formula; system; functional; remark; E_b,n (classical, CC diagram, q = 0 before capture) [eV]; Marcus barrier for electron capture in charge state 0 [eV]; Marcus barrier for valence-band hole capture by the -1 charge state [eV]
diamond cubic Si; germanium–fluorine defect pair (Ge_Si–F_i), net spin 1 μB at charge 0 and 0 μB at charge -1, in a metastable form at charge -1; DFT-HSE06; "one charge is never the lowest (negative U); it has rearranged away from the named sites; the pair isn't bound at some charges; one charge would lose its carrier to a band; such barriers missed their lab check, and real ones can be far lower"; 0.07; 0.06; 1.85